{"compound": "C2H5 adsorbed on Al/Ni-terminated NiAl(110) precovered with 4.3 CN per nm²", "system": "0.94 nm² cell", "method": "RPBE//rev-vdW-DF2", "remark": "the same calculation in rev-vdW-DF2 missed its lab check on clean surfaces; the search may have missed a lower arrangement of the layer", "formation energy referenced to gas-phase CH4 and H2 [eV]": 2.08, "coverage-induced change in adsorption energy from the clean surface (positive if weaker) [eV]": -0.01}
{"compound": "oxygen interstitial defect in a-In-Ga-O, In/Ga = 1/5", "system": "site geometry at q = 0: peroxide, O(1)–Ga 1.91, 2.04 Å, O(2)–Ga 2.08, 2.21 Å, E_F = E_C, ½O2 reference", "method": "HSE06 (relaxed in HSE06)", "remark": "a learned potential made the glass; not checked against measurements, and a related check on crystals missed; one site in one model; includes a lasting rearrangement of the glass", "ΔE_f (charge 0) [eV]": 0.69, "ΔE_f (charge -1) [eV]": -0.20, "ΔE_f (charge -2) [eV]": -1.79}
{"compound": "substitutional N at the O site in amorphous In2O3", "system": "at an O site with original In–O bond lengths of 2.09, 2.14 and 2.17 Å, E_F at the CBM, referenced to ½N2 and ½O2", "method": "HISS", "remark": "a learned potential made the glass; not checked against measurements, and a related check on crystals missed; a single hole may be bound too weakly; one site in one model", "ΔE_f (charge 0) [eV]": 4.38}
{"compound": "SiClI adsorbed on Ru/Si-terminated CsCl-type RuSi(110)", "method": "RPBE//rev-vdW-DF2", "remark": "the same calculation in rev-vdW-DF2 missed its lab check", "formation energy w.r.t. HCl(g) + SiH4(g) + HI(g) + H2(g) [eV]": -1.86}